{"compound": "Bi2ZnO4", "space_group": "P42/mbc", "method": "DFT (r2SCAN)", "2p-projected electron count per O site in the occupied bands": 5.1, "DOS-weighted average of E − E_VBM over occupied O 2p states [eV]": -2.52}
{"compound": "rhombohedral Sb8Te9", "space_group": "R-3m", "method": "r2SCAN+rVV10", "5p-projected electron count per Te site in the occupied bands": 4.2, "occupied Te 5p band center relative to the Fermi level [eV]": -3.21}
{"compound": "monoclinic GeKO5U", "space_group": "C2/c", "method": "r2SCAN+U", "3p-projected electron count per K site in the occupied bands": 6.0, "DOS-weighted average of E − E_VBM over occupied K 3p states [eV]": -11.85, "6d-projected electron count per U site in the occupied bands": 1.6, "DOS-weighted average of E − E_VBM over occupied U 6d states [eV]": -3.83, "5f-projected electron count per U site in the occupied bands": 2.5, "DOS-weighted average of E − E_VBM over occupied U 5f states [eV]": -1.50}
{"compound": "Li2TlGaO4", "space_group": "I-42m", "method": "DFT (r2SCAN)", "6s-projected electron count per Tl site in the occupied bands": 0.8, "DOS-weighted average of E − E_VBM over occupied Tl 6s states [eV]": -4.87, "6p-projected electron count per Tl site in the occupied bands": 0.8, "DOS-weighted average of E − E_VBM over occupied Tl 6p states [eV]": -2.25, "4s-projected electron count per Ga site in the occupied bands": 0.5, "DOS-weighted average of E − E_VBM over occupied Ga 4s states [eV]": -4.55}
{"compound": "Sr2PtCu3As4", "space_group": "P-4m2", "method": "DFT (r2SCAN)", "4p-projected electron count per As site in the occupied bands": 4.1, "occupied As 4p band center relative to the Fermi level [eV]": -3.68}
{"compound": "rhombohedral Al4CaGe2Pt", "space_group": "R-3m", "method": "DFT (r2SCAN)", "5d-projected electron count per Pt site in the occupied bands": 9.1, "occupied Pt 5d band center relative to the Fermi level [eV]": -4.48, "3p-projected electron count per Al site in the occupied bands": 2.0, "occupied Al 3p band center relative to the Fermi level [eV]": -4.00, "4s-projected electron count per Ge site in the occupied bands": 1.4, "occupied Ge 4s band center relative to the Fermi level [eV]": -8.36}
{"compound": "rhombohedral As2C3Ti5", "space_group": "R-3m", "method": "DFT (r2SCAN)", "4p-projected electron count per As site in the occupied bands": 3.7, "occupied As 4p band center relative to the Fermi level [eV]": -3.56}
{"compound": "tetragonal AuPt5", "space_group": "P4/mmm", "method": "DFT (r2SCAN)", "5d-projected electron count per Pt site in the occupied bands": 9.0, "occupied Pt 5d band center relative to the Fermi level [eV]": -3.26, "5d-projected electron count per Au site in the occupied bands": 9.7, "occupied Au 5d band center relative to the Fermi level [eV]": -4.26}
{"compound": "monoclinic CsHSn", "space_group": "P21/m", "method": "r2SCAN+rVV10", "1s-projected electron count per H site in the occupied bands": 1.2, "DOS-weighted average of E − E_VBM over occupied H 1s states [eV]": -4.51}
{"compound": "triclinic Cu3H2Mo2O10", "space_group": "P-1", "method": "r2SCAN+U", "3d-projected electron count per Cu site in the occupied bands": 9.1, "DOS-weighted average of E − E_VBM over occupied Cu 3d states [eV]": -3.03, "4d-projected electron count per Mo site in the occupied bands": 3.4, "DOS-weighted average of E − E_VBM over occupied Mo 4d states [eV]": -3.92, "2p-projected electron count per O site in the occupied bands": 4.9, "DOS-weighted average of E − E_VBM over occupied O 2p states [eV]": -2.65}
{"compound": "orthorhombic InMg2Sc", "space_group": "Amm2", "method": "DFT (r2SCAN)", "3d-projected electron count per Sc site in the occupied bands": 2.1, "occupied Sc 3d band center relative to the Fermi level [eV]": -1.22, "5s-projected electron count per In site in the occupied bands": 1.5, "occupied In 5s band center relative to the Fermi level [eV]": -5.80, "5p-projected electron count per In site in the occupied bands": 3.2, "occupied In 5p band center relative to the Fermi level [eV]": -2.32}
{"compound": "tetragonal As3GaLa2Rh4", "space_group": "P-4m2", "method": "DFT (r2SCAN)", "5d-projected electron count per La site in the occupied bands": 2.1, "occupied La 5d band center relative to the Fermi level [eV]": -2.78, "4f-projected electron count per La site in the occupied bands": 0.2, "occupied La 4f band center relative to the Fermi level [eV]": -2.00, "4d-projected electron count per Rh site in the occupied bands": 8.3, "occupied Rh 4d band center relative to the Fermi level [eV]": -2.83}
{"compound": "La2Ni3As", "space_group": "Fmmm", "method": "DFT (r2SCAN)", "5d-projected electron count per La site in the occupied bands": 2.2, "occupied La 5d band center relative to the Fermi level [eV]": -2.43, "4f-projected electron count per La site in the occupied bands": 0.2, "occupied La 4f band center relative to the Fermi level [eV]": -1.64, "3d-projected electron count per Ni site in the occupied bands": 8.9, "occupied Ni 3d band center relative to the Fermi level [eV]": -1.75}
{"compound": "GdBi", "space_group": "Fm-3m", "method": "r2SCAN+rVV10", "5d-projected electron count per Gd site in the occupied bands": 2.0, "4f-projected electron count per Gd site in the occupied bands": 7.1, "occupied Gd 4f band center relative to the Fermi level [eV]": -5.86, "6s-projected electron count per Bi site in the occupied bands": 1.6, "occupied Bi 6s band center relative to the Fermi level [eV]": -10.69, "6p-projected electron count per Bi site in the occupied bands": 3.8}
{"compound": "tetragonal Rb2CuCl4·2H2O", "space_group": "P42/mnm", "method": "r2SCAN+U", "1s-projected electron count per H site in the occupied bands": 0.4, "DOS-weighted average of E − E_VBM over occupied H 1s states [eV]": -7.32, "3p-projected electron count per Cl site in the occupied bands": 5.7, "DOS-weighted average of E − E_VBM over occupied Cl 3p states [eV]": -1.11}
{"compound": "YScInGa", "space_group": "F-43m", "method": "DFT (r2SCAN)", "5p-projected electron count per In site in the occupied bands": 2.3, "occupied In 5p band center relative to the Fermi level [eV]": -2.47, "4s-projected electron count per Ga site in the occupied bands": 1.2, "occupied Ga 4s band center relative to the Fermi level [eV]": -6.49, "4p-projected electron count per Ga site in the occupied bands": 2.3, "occupied Ga 4p band center relative to the Fermi level [eV]": -2.46}
{"compound": "orthorhombic OSc2Se2", "space_group": "Ibam", "method": "DFT (r2SCAN)", "3d-projected electron count per Sc site in the occupied bands": 1.4, "DOS-weighted average of E − E_VBM over occupied Sc 3d states [eV]": -3.50, "2p-projected electron count per O site in the occupied bands": 4.9, "DOS-weighted average of E − E_VBM over occupied O 2p states [eV]": -4.96, "4p-projected electron count per Se site in the occupied bands": 4.7, "DOS-weighted average of E − E_VBM over occupied Se 4p states [eV]": -2.92}
{"compound": "La2Pt7Al12", "space_group": "P-6", "method": "DFT (r2SCAN)", "3p-projected electron count per Al site in the occupied bands": 2.1, "occupied Al 3p band center relative to the Fermi level [eV]": -4.03}
{"compound": "monoclinic C4I2O4Ru", "space_group": "C2/c", "method": "r2SCAN+rVV10", "4d-projected electron count per Ru site in the occupied bands": 7.0, "DOS-weighted average of E − E_VBM over occupied Ru 4d states [eV]": -3.63, "2p-projected electron count per C site in the occupied bands": 2.1, "DOS-weighted average of E − E_VBM over occupied C 2p states [eV]": -6.55, "2p-projected electron count per O site in the occupied bands": 4.3, "DOS-weighted average of E − E_VBM over occupied O 2p states [eV]": -6.78}
{"compound": "TiMo2Ga", "space_group": "Ama2", "method": "DFT (r2SCAN)", "4p-projected electron count per Ga site in the occupied bands": 2.4, "occupied Ga 4p band center relative to the Fermi level [eV]": -2.83}
{"compound": "TiFeCoGe", "space_group": "F-43m", "method": "DFT (r2SCAN)", "4s-projected electron count per Ge site in the occupied bands": 1.4, "occupied Ge 4s band center relative to the Fermi level [eV]": -10.30, "4p-projected electron count per Ge site in the occupied bands": 3.3, "occupied Ge 4p band center relative to the Fermi level [eV]": -4.59}
{"compound": "tetragonal Ga2LaPd4", "space_group": "P42/mnm", "method": "DFT (r2SCAN)", "5d-projected electron count per La site in the occupied bands": 2.1, "occupied La 5d band center relative to the Fermi level [eV]": -2.81, "4f-projected electron count per La site in the occupied bands": 0.2, "occupied La 4f band center relative to the Fermi level [eV]": -2.03, "4d-projected electron count per Pd site in the occupied bands": 9.3, "occupied Pd 4d band center relative to the Fermi level [eV]": -3.10}
{"compound": "trigonal Ag3Al6Ga", "space_group": "P-3m1", "method": "DFT (r2SCAN)", "3p-projected electron count per Al site in the occupied bands": 2.2, "occupied Al 3p band center relative to the Fermi level [eV]": -4.34}
{"compound": "orthorhombic Sc5Y2Zr", "space_group": "Pbam", "method": "DFT (r2SCAN)", "4d-projected electron count per Y site in the occupied bands": 2.4, "occupied Y 4d band center relative to the Fermi level [eV]": -1.05, "3d-projected electron count per Sc site in the occupied bands": 1.7, "occupied Sc 3d band center relative to the Fermi level [eV]": -0.84, "4d-projected electron count per Zr site in the occupied bands": 3.2, "occupied Zr 4d band center relative to the Fermi level [eV]": -0.92}
{"compound": "monoclinic AuCTi3", "space_group": "P21/m", "method": "DFT (r2SCAN)", "3d-projected electron count per Ti site in the occupied bands": 2.9, "occupied Ti 3d band center relative to the Fermi level [eV]": -1.94, "5d-projected electron count per Au site in the occupied bands": 9.5, "occupied Au 5d band center relative to the Fermi level [eV]": -5.26, "2p-projected electron count per C site in the occupied bands": 3.4, "occupied C 2p band center relative to the Fermi level [eV]": -3.59}
{"compound": "Fe5Ni", "space_group": "Cmmm", "method": "DFT (r2SCAN)", "3d-projected electron count per Fe site in the occupied bands": 6.7, "occupied Fe 3d band center relative to the Fermi level [eV]": -2.70, "3d-projected electron count per Ni site in the occupied bands": 8.7, "occupied Ni 3d band center relative to the Fermi level [eV]": -3.03}
{"compound": "hexagonal K2O9Si3Th", "space_group": "P63/m", "method": "DFT (r2SCAN)", "3p-projected electron count per Si site in the occupied bands": 0.9, "DOS-weighted average of E − E_VBM over occupied Si 3p states [eV]": -3.94, "2p-projected electron count per O site in the occupied bands": 5.1, "DOS-weighted average of E − E_VBM over occupied O 2p states [eV]": -2.16}
{"compound": "Mg4In2Ga5", "space_group": "P2/m", "method": "DFT (r2SCAN)", "4p-projected electron count per Ga site in the occupied bands": 2.5, "occupied Ga 4p band center relative to the Fermi level [eV]": -3.24}
{"compound": "BaSrMgSbP", "space_group": "Cmc21", "method": "r2SCAN+rVV10", "3p-projected electron count per P site in the occupied bands": 5.0, "DOS-weighted average of E − E_VBM over occupied P 3p states [eV]": -1.69}
{"compound": "tetragonal Al2CrIr2NiV2", "space_group": "P-4m2", "method": "DFT (r2SCAN)", "5d-projected electron count per Ir site in the occupied bands": 8.0, "occupied Ir 5d band center relative to the Fermi level [eV]": -4.12, "3p-projected electron count per Al site in the occupied bands": 2.5, "occupied Al 3p band center relative to the Fermi level [eV]": -4.28}
{"compound": "Heusler GaRu2Ti", "method": "DFT (r2SCAN)", "4d-projected electron count per Ru site in the occupied bands": 7.4, "occupied Ru 4d band center relative to the Fermi level [eV]": -2.08, "3d-projected electron count per Ti site in the occupied bands": 2.7, "occupied Ti 3d band center relative to the Fermi level [eV]": -2.04, "4s-projected electron count per Ga site in the occupied bands": 1.1, "occupied Ga 4s band center relative to the Fermi level [eV]": -6.90}
{"compound": "tetragonal Al14Ni", "space_group": "P42/mnm", "method": "DFT (r2SCAN)", "3d-projected electron count per Ni site in the occupied bands": 8.9, "occupied Ni 3d band center relative to the Fermi level [eV]": -2.42, "3p-projected electron count per Al site in the occupied bands": 2.1, "occupied Al 3p band center relative to the Fermi level [eV]": -4.52}